Calculations on Cl diffusing interstitially in IrSi in Pnma with r2SCAN (remark: not checked against measurements; the small cell strains the interstitial, raising its energy; the small cell strains the saddle, raising its energy) yield a migration energy Em along [010] excluding zero-point energy of 1.13 eV and an Em along [010] (with ZPE) of 1.10 eV.

Calculations on Br migration by the interstitial mechanism in TiSi in Pnma (at rest Br takes a site of Si and pushes that atom out) with RPBE on rescaled r2SCAN geometries (remark: not checked against measurements; the lowest interstitial has a host atom off its site, which may take a high barrier to reach; in the undisturbed crystal it would dissolve less, bind to vacancies more strongly and perhaps move faster; the small cell strains the interstitial, raising its energy; the small cell strains the saddle, raising its energy; reaching this path from the most stable site may cost more) yield a migration energy Em along [010] excluding zero-point energy of 1.38 eV and a migration energy Em along [010] including r2SCAN ZPE of 1.38 eV.